DFT results

interstitial N at the Σ5 (310)[001] symmetric tilt grain boundary in CsCl-type IrAl, one solute atom per 0.85 nm²; r²SCAN (remark: not checked against measurements); segregation energy from an interstitial site in bulk IrAl (negative if bound) (most stable site): -2.97 eV